Within r2SCAN+rVV10, the (110) surface of thortveitite-type Cd2As2O7 (C2/m) (10.9 Å film) (remark: doubtful: it includes the strain energy of another functional's geometry) is found to have a surface energy σ of 0.70 J m-2. Within DFT-PBEsol, a (11-20)-oriented surface of Al2O3 (alumina) (R-3) (d_slab = 9.6 Å) is found to have a surface energy σ of 1.87 J m-2. In the lab, Al2O3 (phase not stated) shows a mean surface energy of 0.905 J/m² (polycrystal). MgZn2O3(100) (Cmc2_1) (d_slab = 14.6 Å) was studied in SevenNet-0+D3(BJ) (machine-learned potential), where its surface energy σ equals 1.24 J m-2. Within SevenNet-0 (machine-learned potential), the (11-20) surface of HfZrCN (R3m) (9.7 Å film) is found to have a surface energy σ of 2.53 J m-2. Mg3Ru2(001) (P4_132) (d_slab = 5.2 Å) was studied in DFT-PBE, where its surface energy σ equals 1.42 J m-2. GaAlN2(11-20) (R3m) (d_slab = 4.7 Å) was studied in WC (remark: doubtful: it includes the strain energy of another functional's geometry), where its surface energy σ equals 2.28 J m-2. Within RPBE, CuTaO3(11-20) (R-3c) (d_slab = 5.2 Å) (remark: doubtful: it includes the strain energy of another functional's geometry) is found to have a surface energy σ of 0.56 J m-2. Within DFT-PBE, C40 tantalum disilicide(0001) (P6_422) (d_slab = 8.7 Å) (remark: doubtful: it includes the strain energy of another functional's geometry) is found to have a surface energy σ of 2.31 J m-2.